| crystal | symmetry | theory | remark | mixing enthalpy with respect to Immm Pb3SSe2 and Immm Sn3SSe2 [meV per atom] |
|---|---|---|---|---|
| Pb3S2Se4Sn3 | C2, No. 5 | r2SCAN | doubtful: the cell and its end members may not have kept one structure | 2.130 |